Calculated properties

r²SCAN predicts that an In atom (neighbours O at 2.11, 2.11, 2.15, 2.16 and 2.24 Å; nearest metal Zn at 2.92 Å; 2.5 Å from the defect) at interstitial H (charge 0; as H on metal; nearest metals In at 2.3 Å, In at 2.5 Å, In at 2.6 Å, Ga at 2.7 Å and In at 2.8 Å) in low-density amorphous structure of InGaZnO4 at 4.75 grams per cubic centimetre (remark: a learned potential made the glass; the structure isn't a minimum in HSE06; this form is never the stable one in HSE06) has a net s spin on the atom (in its PAW sphere) of -0.005 electrons, a net p spin on the atom (in its PAW sphere) of -0.005 electrons and a net d spin on the atom (in its PAW sphere) of 0.002 electrons.
PBEsol ΔSCF on r2SCAN+rVV10 geometries gives a Si atom (bonded to 3 C and Cl) of intact adsorbed SiMe3Cl on pristine ruthenium (0001) substrate (surface concentration Γ = 0.99 nm⁻²) (remark: not checked against measurements; at best metastable, as a reacted form is lower) a core-level Si 2p3/2 binding-energy shift (relative to Si bonded to 3 C and Cl in gaseous SiMe3Cl, after adding the adsorbate-free surface's work function) of -0.61 eV.
transition-state theory on rev-vdW-DF2//r2SCAN+rVV10 gives the reaction Ru(tmm)(CO)3 → Ru(tmm)(CO)2* + CO* (Ru(tmm)(CO)3 = tricarbonyl(trimethylenemethane)ruthenium) at a full inhibitor layer of (dimethylamino)trimethylsilane (bound by SiMe3(NMe2) → SiC5H14N* + ½ H2; 2.0 per nm²), less one molecule per cell, on bare Mo(110) (1.54 nm² cell, gas at 10 Pa) (remark: not checked against measurements; from a constrained structure, not a true saddle; the product can fall back, so it assumes a further step that takes 1 s; with estimated vibrations) a log10 of the net rate per site in s⁻¹, ignoring competing reactions (150 °C) of -5.2, a log10 of the net rate per site in s⁻¹, ignoring competing reactions (250 °C) of -4.1 and a log10 of the net rate per site in s⁻¹, ignoring competing reactions (350 °C) of -3.4.
r2SCAN on r2SCAN+rVV10 geometries gives a surface O atom (bonded to H and Si; 0.8 Å below the adsorbate-free surface's top heavy atom) beside reacted acetylacetone (enol) (split into C5H7O2 (on Si) and H (on O)) on dried non-crystalline SiO2 with strained, surface-exposed Si and free OH at an areal density of 1.4 nm⁻² (surface concentration Γ = 0.69 nm⁻²) (remark: one small patch, and a learned potential made the glass; the surface is metastable, as it has a lower form; other products may be lower) a Bader charge of O (ground state) of -1.46 e and a Bader charge of O (with the core hole, counting its charge) of -0.99 e.
PBEsol (partly with r2SCAN force constants) + T-matrix and Boltzmann transport gives a Bi substitutional on Ga (BiGa) in GaAs (neutral, defect concentration 1 × 10²⁰ cm⁻³) (remark: the same calculation in r2SCAN missed its lab check; from a small supercell, whose images affect the defect strongly) a lattice thermal conductivity at 300 K (free paths limited by boundaries to 20 nm) of 4.74 W/(m K), a lattice thermal conductivity at 300 K (free paths limited by boundaries to 100 nm) of 8.26 W/(m K) and a lattice thermal conductivity at 300 K (free paths limited by boundaries to 1000 nm) of 12.0 W/(m K).
r2SCAN on r2SCAN+rVV10 geometries gives a C atom (bonded to H, 2 C and Mg; one of 4 alike) of intact adsorbed MgCp2 on clean (100) surface of silicon with p(2×2) ordering of buckled dimers (surface concentration Γ = 0.85 nm⁻²) (remark: partly dissociated, with a bond stretched by over 18%) a Bader charge of C (ground state) of -0.10 e.
DD-PBE0 on HSE06 geometries gives C on O's site next to a vacancy of O in monoclinic HfO2 (P21/c) (charge -1, spin 1/2, on the O site with 4 Hf at a mean 2.20 Å and the O site with 3 Hf at a mean 2.08 Å, about C1 symmetry) a net spin on all the C atoms of 0.06 electrons, a net spin on all the Hf atoms of 0.66 electrons and a net spin on all the O atoms of 0.28 electrons.
transition-state theory on r2SCAN+rVV10 gives the etch step *NiCl + *Cl → NiCl2(g) (the Ni is an adatom, and takes Cl from the terrace) on NiAl(110) with 4.3 chlorine atoms per square nanometre on the terrace (in-plane supercell area: 0.92 nm2) (remark: not checked against measurements; the products lie above the transition state) a log10 of the rate constant of crossing the barrier in s⁻¹ (from the start of the path, 25 °C) of 9.8, a log10 of the rate constant of crossing the barrier in s⁻¹ (from the start of the path, 250 °C) of 10.8 and a log10 of the rate constant of crossing the barrier in s⁻¹ (from the start of the path, 600 °C) of 11.3.
transition-state theory on r2SCAN+rVV10 gives the reaction Ru(tmm)(CO)3 → Ru(tmm)(CO)2* + CO (Ru(tmm)(CO)3 = tricarbonyl(trimethylenemethane)ruthenium) at a full inhibitor layer of bis(dimethylamino)dimethylsilane (bound by SiMe2(NMe2)2 + H* → SiC4H12N* + C2H7N; 2.0 per nm²), less one molecule per cell, on β-Si3N4(0001) surface with OH and NH densities of 6.0 and 6.0 nm⁻², respectively (A = 1.50 nm², P = 10 Pa) (remark: not checked against measurements; the reference layer relaxed to a lower form; the slab has a lower form; with estimated vibrations) a Arrhenius activation energy of the reaction from the adsorbed state (250 °C) of 1.66 eV, a log10 of the prefactor of the reaction from the adsorbed state in s⁻¹ (250 °C) of 13.7, a log10 of the rate constant of the reaction from the adsorbed state in s⁻¹ (250 °C) of -2.4, a log10 of the reverse rate constant in s⁻¹ (250 °C) of 10.3 and a log10 of the reaction probability per collision (250 °C) of -14.3.
r²SCAN gives an O vacancy near the interface in HfO2/SiO2/Si(001) (amorphous HfO2 side of the first SiO2/HfO2 boundary, interface 2, depth 3.5 Å, site coordinated to 3 Hf) (remark: one site in one model; one charge is only metastable; the defect moves or rebonds away from this site; a nearby site is lower; a lower state of another sort isn't counted; a lower structure may be missing; the same calculation in HSE06 missed its lab check) a transition level above valence band of Si (+2/+1) of 2.15 eV.
B2GP-PLYP-D3(BJ)//ωB97X-D3(BJ) predicts that the gas-phase dissociative ionization e⁻ + ZrMe2 → ZrMe⁺ + CH3 + 2 e⁻ (remark: not checked against measurements; a ground state's spin is unsure) has a thermochemical threshold energy at 0 K of 9.06 eV.
ωB97M-V/C-PCM//B3LYP-D4 gives HF2⁻-mediated Ge–Si bond scission in the SiGe model cluster GeHF2-SiH3 in water (microsolvated by 3 extra waters, 1 mol/L etchant, associative route, not the most favorable path found) (remark: this method missed its lab check; rough, as a constrained structure stands in for a saddle; ωB97M-V's barriers for Ge and SiGe are far above those from measured etch rates) a Gibbs energy barrier at 25 °C (largest rise from the reactants or any minimum reached first) of 147.4 kJ/mol.